Calculated properties

LaY7O12 (I2_12_12_1), electrons as charge carriers by r2SCAN+SOC => Seebeck coefficient at 600 K and a carrier concentration of 1e+18 cm⁻³ -517 uV/K, Seebeck coefficient at 600 K and a carrier concentration of 1e+19 cm⁻³ -321 uV/K, Seebeck coefficient at 600 K and a carrier concentration of 1e+20 cm⁻³ -143 uV/K, Seebeck coefficient at 600 K and a carrier concentration of 1e+21 cm⁻³ -16 uV/K
Ba2Ca2BiPO (I4mm), valence-band holes by HSE06+SOC => Seebeck coefficient at 600 K and a carrier concentration of 1e+18 cm⁻³ 307 uV/K, Seebeck coefficient at 600 K and a carrier concentration of 1e+19 cm⁻³ 278 uV/K, Seebeck coefficient at 600 K and a carrier concentration of 1e+20 cm⁻³ 105 uV/K
ordered BeSiAs0.5P1.5 (C2), valence-band holes by HSE06+SOC => Seebeck coefficient at 600 K and a carrier concentration of 1e+18 cm⁻³ 619 uV/K, Seebeck coefficient at 600 K and a carrier concentration of 1e+19 cm⁻³ 422 uV/K, Seebeck coefficient at 600 K and a carrier concentration of 1e+20 cm⁻³ 235 uV/K, Seebeck coefficient at 600 K and a carrier concentration of 1e+21 cm⁻³ 87 uV/K
RbSrPO4 (Pnma), electrons by r2SCAN+SOC => Seebeck coefficient at 600 K and a carrier concentration of 1e+18 cm⁻³ -481 uV/K, Seebeck coefficient at 600 K and a carrier concentration of 1e+19 cm⁻³ -286 uV/K, Seebeck coefficient at 600 K and a carrier concentration of 1e+20 cm⁻³ -115 uV/K
In2TiO5 (Pnma), electrons as charge carriers by HSE06+SOC => Seebeck coefficient at 600 K and a carrier concentration of 1e+18 cm⁻³ -438 uV/K, Seebeck coefficient at 600 K and a carrier concentration of 1e+19 cm⁻³ -245 uV/K, Seebeck coefficient at 600 K and a carrier concentration of 1e+20 cm⁻³ -89 uV/K
defect chalcopyrite ZnGa2Se4, valence-band holes by r2SCAN+SOC => Seebeck coefficient at 600 K and a carrier concentration of 1e+18 cm⁻³ 647 uV/K, Seebeck coefficient at 600 K and a carrier concentration of 1e+19 cm⁻³ 449 uV/K, Seebeck coefficient at 600 K and a carrier concentration of 1e+20 cm⁻³ 259 uV/K, Seebeck coefficient at 600 K and a carrier concentration of 1e+21 cm⁻³ 111 uV/K
scheelite-type ScVO4, electrons as charge carriers by r2SCAN+SOC => Seebeck coefficient at 600 K and a carrier concentration of 1e+18 cm⁻³ -844 uV/K, Seebeck coefficient at 600 K and a carrier concentration of 1e+19 cm⁻³ -646 uV/K, Seebeck coefficient at 600 K and a carrier concentration of 1e+20 cm⁻³ -448 uV/K, Seebeck coefficient at 600 K and a carrier concentration of 1e+21 cm⁻³ -252 uV/K
Mg7SiN6 (Ibam), electrons by r2SCAN+SOC => Seebeck coefficient at 600 K and a carrier concentration of 1e+18 cm⁻³ -421 uV/K, Seebeck coefficient at 600 K and a carrier concentration of 1e+19 cm⁻³ -229 uV/K, Seebeck coefficient at 600 K and a carrier concentration of 1e+20 cm⁻³ -81 uV/K
α-AlF3 (R-3c), electrons by HSE06+SOC => Seebeck coefficient at 600 K and a carrier concentration of 1e+18 cm⁻³ -505 uV/K, Seebeck coefficient at 600 K and a carrier concentration of 1e+19 cm⁻³ -309 uV/K, Seebeck coefficient at 600 K and a carrier concentration of 1e+20 cm⁻³ -132 uV/K
MgGeAs2 (I-42d), electrons as charge carriers by r2SCAN+SOC => Seebeck coefficient at 600 K and a carrier concentration of 1e+18 cm⁻³ -398 uV/K, Seebeck coefficient at 600 K and a carrier concentration of 1e+19 cm⁻³ -249 uV/K, Seebeck coefficient at 600 K and a carrier concentration of 1e+20 cm⁻³ -196 uV/K, Seebeck coefficient at 600 K and a carrier concentration of 1e+21 cm⁻³ -106 uV/K
orthorhombic Sr2Ge, valence-band holes by HSE06+SOC => Seebeck coefficient at 600 K and a carrier concentration of 1e+18 cm⁻³ 613 uV/K, Seebeck coefficient at 600 K and a carrier concentration of 1e+19 cm⁻³ 416 uV/K, Seebeck coefficient at 600 K and a carrier concentration of 1e+20 cm⁻³ 228 uV/K, Seebeck coefficient at 600 K and a carrier concentration of 1e+21 cm⁻³ 87 uV/K
Sr2MgSb2 (Cmc2_1), electrons as charge carriers by HSE06+SOC => Seebeck coefficient at 600 K and a carrier concentration of 1e+18 cm⁻³ -466 uV/K, Seebeck coefficient at 600 K and a carrier concentration of 1e+19 cm⁻³ -272 uV/K, Seebeck coefficient at 600 K and a carrier concentration of 1e+20 cm⁻³ -107 uV/K
Sr4PtO6 (R-3c), electrons as charge carriers by r2SCAN+SOC => Seebeck coefficient at 600 K and a carrier concentration of 1e+18 cm⁻³ -810 uV/K, Seebeck coefficient at 600 K and a carrier concentration of 1e+19 cm⁻³ -611 uV/K, Seebeck coefficient at 600 K and a carrier concentration of 1e+20 cm⁻³ -413 uV/K, Seebeck coefficient at 600 K and a carrier concentration of 1e+21 cm⁻³ -213 uV/K
TlAgV2O6 (C2/c), electrons as charge carriers by HSE06+SOC (remark: The electrons are so heavy that they may hop rather than move in bands, which the calculation assumes) => Seebeck coefficient at 600 K and a carrier concentration of 1e+18 cm⁻³ -826 uV/K, Seebeck coefficient at 600 K and a carrier concentration of 1e+19 cm⁻³ -627 uV/K, Seebeck coefficient at 600 K and a carrier concentration of 1e+20 cm⁻³ -429 uV/K, Seebeck coefficient at 600 K and a carrier concentration of 1e+21 cm⁻³ -229 uV/K
ordered W0.75Mo0.25Te1.5Se0.5 (P3m1), electrons as charge carriers by r2SCAN+SOC (remark: The undoped crystal's own electrons and holes change the coefficient by 10 μV/K or more up to 10¹⁸ per cm³ at 300 K, up to 10¹⁹ at 600 K and up to 10²⁰ at 900 K, and the second set's often at heavier doping and lower temperature too. Those values hang on the gap, and on giving electrons and holes the same relaxation time. r2SCAN usually makes a gap too narrow. HSE06 gives these bands a gap of 0.30 eV) => Seebeck coefficient at 600 K and a carrier concentration of 1e+18 cm⁻³ -54 uV/K, Seebeck coefficient at 600 K and a carrier concentration of 1e+19 cm⁻³ -123 uV/K, Seebeck coefficient at 600 K and a carrier concentration of 1e+20 cm⁻³ -109 uV/K
ThNCl (P4/nmm), electrons as charge carriers by r2SCAN+SOC => Seebeck coefficient at 600 K and a carrier concentration of 1e+18 cm⁻³ -541 uV/K, Seebeck coefficient at 600 K and a carrier concentration of 1e+19 cm⁻³ -344 uV/K, Seebeck coefficient at 600 K and a carrier concentration of 1e+20 cm⁻³ -161 uV/K, Seebeck coefficient at 600 K and a carrier concentration of 1e+21 cm⁻³ -42 uV/K
Ta2FePtSn2 (I-42d), electrons as charge carriers by r2SCAN+SOC (remark: The undoped crystal's own electrons and holes change the coefficient by 10 μV/K or more up to 10¹⁸ per cm³ at 900 K, and the second set's often at heavier doping and lower temperature too. Those values hang on the gap, and on giving electrons and holes the same relaxation time. HSE06 gives these bands a gap of 1.33 eV) => Seebeck coefficient at 600 K and a carrier concentration of 1e+18 cm⁻³ -575 uV/K, Seebeck coefficient at 600 K and a carrier concentration of 1e+19 cm⁻³ -379 uV/K, Seebeck coefficient at 600 K and a carrier concentration of 1e+20 cm⁻³ -194 uV/K, Seebeck coefficient at 600 K and a carrier concentration of 1e+21 cm⁻³ -78 uV/K
KBiP2S6 (P2_1), valence-band holes by HSE06+SOC => Seebeck coefficient at 600 K and a carrier concentration of 1e+18 cm⁻³ 709 uV/K, Seebeck coefficient at 600 K and a carrier concentration of 1e+19 cm⁻³ 511 uV/K, Seebeck coefficient at 600 K and a carrier concentration of 1e+20 cm⁻³ 315 uV/K, Seebeck coefficient at 600 K and a carrier concentration of 1e+21 cm⁻³ 130 uV/K
NbS4 (C2/c), valence-band holes by r2SCAN+SOC (remark: The undoped crystal's own electrons and holes change the coefficient by 10 μV/K or more up to 10¹⁸ per cm³ at 900 K, and the second set's often at heavier doping and lower temperature too. Those values hang on the gap, and on giving electrons and holes the same relaxation time. r2SCAN usually makes a gap too narrow) => Seebeck coefficient at 600 K and a carrier concentration of 1e+18 cm⁻³ 698 uV/K, Seebeck coefficient at 600 K and a carrier concentration of 1e+19 cm⁻³ 499 uV/K, Seebeck coefficient at 600 K and a carrier concentration of 1e+20 cm⁻³ 302 uV/K, Seebeck coefficient at 600 K and a carrier concentration of 1e+21 cm⁻³ 107 uV/K
Sr2LaBiO6 (P21/c), holes by r2SCAN+SOC => Seebeck coefficient at 600 K and a carrier concentration of 1e+18 cm⁻³ 780 uV/K, Seebeck coefficient at 600 K and a carrier concentration of 1e+19 cm⁻³ 581 uV/K, Seebeck coefficient at 600 K and a carrier concentration of 1e+20 cm⁻³ 384 uV/K, Seebeck coefficient at 600 K and a carrier concentration of 1e+21 cm⁻³ 199 uV/K
perovskite SrBiO3, valence-band holes by r2SCAN+SOC (remark: The undoped crystal's own electrons and holes change the coefficient by 10 μV/K or more up to 10¹⁸ per cm³ at 600 K and up to 10¹⁹ at 900 K, and the second set's often at heavier doping and lower temperature too. Those values, of which some even have their sign reversed, hang on the gap, and on giving electrons and holes the same relaxation time. r2SCAN usually makes a gap too narrow. HSE06 gives these bands a gap of 1.06 eV) => Seebeck coefficient at 600 K and a carrier concentration of 1e+18 cm⁻³ 538 uV/K, Seebeck coefficient at 600 K and a carrier concentration of 1e+19 cm⁻³ 514 uV/K, Seebeck coefficient at 600 K and a carrier concentration of 1e+20 cm⁻³ 318 uV/K, Seebeck coefficient at 600 K and a carrier concentration of 1e+21 cm⁻³ 128 uV/K
Cu2MgSnS4 (I-42m), electrons as charge carriers by HSE06+SOC => Seebeck coefficient at 600 K and a carrier concentration of 1e+18 cm⁻³ -393 uV/K, Seebeck coefficient at 600 K and a carrier concentration of 1e+19 cm⁻³ -205 uV/K, Seebeck coefficient at 600 K and a carrier concentration of 1e+20 cm⁻³ -72 uV/K
baddeleyite-type TiO2 (P21/c), holes by HSE06+SOC => Seebeck coefficient at 600 K and a carrier concentration of 1e+18 cm⁻³ 751 uV/K, Seebeck coefficient at 600 K and a carrier concentration of 1e+19 cm⁻³ 553 uV/K, Seebeck coefficient at 600 K and a carrier concentration of 1e+20 cm⁻³ 357 uV/K, Seebeck coefficient at 600 K and a carrier concentration of 1e+21 cm⁻³ 174 uV/K
Al(TeO3)F (P21/c), holes by r2SCAN+SOC => Seebeck coefficient at 600 K and a carrier concentration of 1e+18 cm⁻³ 728 uV/K, Seebeck coefficient at 600 K and a carrier concentration of 1e+19 cm⁻³ 530 uV/K, Seebeck coefficient at 600 K and a carrier concentration of 1e+20 cm⁻³ 333 uV/K, Seebeck coefficient at 600 K and a carrier concentration of 1e+21 cm⁻³ 151 uV/K
HfGe2F8 (C2/m), valence-band holes by HSE06+SOC => Seebeck coefficient at 600 K and a carrier concentration of 1e+18 cm⁻³ 784 uV/K, Seebeck coefficient at 600 K and a carrier concentration of 1e+19 cm⁻³ 586 uV/K, Seebeck coefficient at 600 K and a carrier concentration of 1e+20 cm⁻³ 387 uV/K, Seebeck coefficient at 600 K and a carrier concentration of 1e+21 cm⁻³ 191 uV/K
IrP2 (P2_1/c), electrons as charge carriers by r2SCAN+SOC (remark: The undoped crystal's own electrons and holes change the coefficient by 10 μV/K or more up to 10¹⁸ per cm³ at 600 K and up to 10¹⁹ at 900 K, and the second set's often at heavier doping and lower temperature too. Those values, of which some even have their sign reversed, hang on the gap, and on giving electrons and holes the same relaxation time. r2SCAN usually makes a gap too narrow. HSE06 gives these bands a gap of 1.17 eV) => Seebeck coefficient at 600 K and a carrier concentration of 1e+18 cm⁻³ -563 uV/K, Seebeck coefficient at 600 K and a carrier concentration of 1e+19 cm⁻³ -376 uV/K, Seebeck coefficient at 600 K and a carrier concentration of 1e+20 cm⁻³ -189 uV/K, Seebeck coefficient at 600 K and a carrier concentration of 1e+21 cm⁻³ -65 uV/K
Y3InO6 (R-3), valence-band holes by HSE06+SOC => Seebeck coefficient at 600 K and a carrier concentration of 1e+18 cm⁻³ 797 uV/K, Seebeck coefficient at 600 K and a carrier concentration of 1e+19 cm⁻³ 598 uV/K, Seebeck coefficient at 600 K and a carrier concentration of 1e+20 cm⁻³ 400 uV/K, Seebeck coefficient at 600 K and a carrier concentration of 1e+21 cm⁻³ 201 uV/K
Cu2MgGeSe4 (I-42m), valence-band holes by HSE06+SOC => Seebeck coefficient at 600 K and a carrier concentration of 1e+18 cm⁻³ 626 uV/K, Seebeck coefficient at 600 K and a carrier concentration of 1e+19 cm⁻³ 429 uV/K, Seebeck coefficient at 600 K and a carrier concentration of 1e+20 cm⁻³ 243 uV/K, Seebeck coefficient at 600 K and a carrier concentration of 1e+21 cm⁻³ 109 uV/K
Sr3B2S6 (C2/c), electrons by r2SCAN+SOC => Seebeck coefficient at 600 K and a carrier concentration of 1e+18 cm⁻³ -712 uV/K, Seebeck coefficient at 600 K and a carrier concentration of 1e+19 cm⁻³ -514 uV/K, Seebeck coefficient at 600 K and a carrier concentration of 1e+20 cm⁻³ -316 uV/K, Seebeck coefficient at 600 K and a carrier concentration of 1e+21 cm⁻³ -123 uV/K
CdInAsS (R3m), electrons by r2SCAN+SOC (remark: The undoped crystal's own electrons and holes change the coefficient by 10 μV/K or more up to 10¹⁸ per cm³ at 900 K, and the second set's often at heavier doping and lower temperature too. Those values hang on the gap, and on giving electrons and holes the same relaxation time. r2SCAN usually makes a gap too narrow. HSE06 gives these bands a gap of 0.80 eV) => Seebeck coefficient at 600 K and a carrier concentration of 1e+18 cm⁻³ -253 uV/K, Seebeck coefficient at 600 K and a carrier concentration of 1e+19 cm⁻³ -104 uV/K
PN2H (P2_12_12_1), valence-band holes by HSE06+SOC => Seebeck coefficient at 600 K and a carrier concentration of 1e+18 cm⁻³ 631 uV/K, Seebeck coefficient at 600 K and a carrier concentration of 1e+19 cm⁻³ 433 uV/K, Seebeck coefficient at 600 K and a carrier concentration of 1e+20 cm⁻³ 241 uV/K, Seebeck coefficient at 600 K and a carrier concentration of 1e+21 cm⁻³ 89 uV/K
La2Ta2O7F2 (C2/m), electrons as charge carriers by r2SCAN+SOC => Seebeck coefficient at 600 K and a carrier concentration of 1e+18 cm⁻³ -747 uV/K, Seebeck coefficient at 600 K and a carrier concentration of 1e+19 cm⁻³ -548 uV/K, Seebeck coefficient at 600 K and a carrier concentration of 1e+20 cm⁻³ -350 uV/K, Seebeck coefficient at 600 K and a carrier concentration of 1e+21 cm⁻³ -149 uV/K